Computed values

Cu1 P1 Se5 Ti1 (P$\bar{1}$, triclinic), Se self-interstitial (Se$_{i}$) by r2SCAN+rVV10 with HSE06 band edges → unpaired electron count at charge +2 0.00, unpaired electron count at charge +1 1, unpaired electron count at charge 0 0.00
O3 Sr1 Zr1 (Pnma, orthorhombic), Zr-on-Sr antisite defect (ZrSr) by r2SCAN with HSE06 band edges (remark: further charges may be stable) → emission bandwidth at 300 K for hole capture by a center of charge +1 0.65 eV
Zn3TeS2 (Cc), F on Te's site by DD-RSH-CAM → (+/-) defect level above the top of the valence band 2.22 eV, (+/-) defect level below the bottom of the conduction band 0.86 eV
Cl8 Mg3 Mn1 (R$\bar{3}$m, rhombohedral) by r2SCAN+U+rVV10 → formation energy per atom -2.02 eV per atom